Y3SBr7 in P3m1 by r2SCAN+rVV10 → hull distance 28 meV atom⁻¹, atomisation energy per atom 4.56 eV atom⁻¹, ρ 4.00 g/cm3
nickel carbide (Ni3C) in R-3c by r2SCAN → real part of the dielectric constant at a wavelength of 633 nm -3.2, Im(ε) at 633 nm 17
nickel tantalum selenide (Ni2Ta11Se8) in Pnnm by r2SCAN → density of states at the Fermi level 0.66 per eV per atom
O8RbS2Y in P2/c by r2SCAN → principal EFG component Vzz at the S site -2.96 ×10²¹ V/m², quadrupole asymmetry parameter for sulfur 0.95, magnitude of the S quadrupole coupling constant 4.97 MHz, highest S NQR frequency 2.84 MHz
La2AgAl2 intermetallic in C2/m by r2SCAN → unscreened free-electron (Drude) plasma energy 2.41 eV, minimum unscreened ħω_p over polarizations 2.26 eV, energy of the lowest plasmon mode 11.80 eV, localized surface plasmon resonance quality factor −ε1/ε2 at 633 nm 0.19, solar absorptance αs (opaque) 41 %, luminous transmittance T_lum for a 10 nm thin film 25 %
Ag5Cu3O16P4 in C2/c by r2SCAN → nearest-neighbour bond length d(P–O) 1.52 angstrom, nearest-neighbour bond length d(Cu–O) 1.91 angstrom, nearest-neighbour bond length d(Ag–O) 2.21 angstrom
Mg3Ru2CuSn3 intermetallic in P-62m by r2SCAN → reflectance trough wavelength 550 nm, dip reflectance 43 %
BaAg2Au3 intermetallic in Cmcm by r2SCAN → imaginary part of the interband dielectric function at 0.5 eV 37, imaginary part of the interband dielectric function at 0.75 eV 24, imaginary part of the interband dielectric function at 1 eV 30, imaginary part of the interband dielectric function at 1.25 eV 29, imaginary part of the interband dielectric function at 1.5 eV 26, imaginary part of the interband dielectric function at 2 eV 18
NiAs-type NiBi in P63/mmc by r2SCAN → Fermi-level density of states g(EF) in the presence of SOC 0.67 per eV per atom
Hf2Co12P7 in P-6 by r2SCAN → bulk elastic modulus 236 GPa
Pa2CHTe2 in Ibam by r2SCAN → Js 0.093 T, electron spin polarisation at εF 94 %
manganese gallium aluminum selenide (MnGaAlSe4) in I-4 by r2SCAN+rVV10 → Se 4p orbital occupancy per atom 4.7, centre of gravity of the occupied Se 4p states with respect to the top of the valence band -2.34 eV